Compound; Case; Method; Remark; Result
aqueous cleavage of the Si-O bond of SiF-O at a corner of the cube Si8O12, whose other corners bear H (a cluster model of SiO2) by HF2⁻; 3 additional explicit water molecules, 1 M etchant, associative mechanism; PBE0-D3(BJ)/SMD//B3LYP-D4; this method missed its lab check; "Gibbs energy of the fourth transition state relative to the separated reactants (Si-O breaks, 25 °C) 37.0 kJ/mol; Gibbs energy of the product complex relative to the separated reactants (25 °C) 15.4 kJ/mol"
aqueous cleavage of the Si-N bond of Si(NH2)3-N(SiH3)2 (a cluster model of silicon nitride) by H2O2 with its O-O bond intact; 3 additional explicit water molecules, 1 M etchant, associative mechanism; r2SCAN-D4/SMD//B3LYP-D4; "this method missed its lab check; no saddle was found, so a constrained structure stands in for it"; Gibbs energy of the fourth transition state relative to the separated reactants (Si-N breaks, 25 °C) 36.6 kJ/mol